{"compound": "TiZr4N5", "space_group": "R-3m", "method": "PBEsol", "mean atomic volume [Å³/atom]": 11}
{"compound": "rutile-type PdF2", "space_group": "P42/mnm", "method": "CHGNet 0.3.0 (machine-learned potential)", "remark": "doubtful: the cell is unstable against strain in DFT", "C11 [GPa]": 83.04, "C12 [GPa]": 66.54, "C13 [GPa]": 93.77, "C33 [GPa]": 194.9, "C44 [GPa]": -0.15}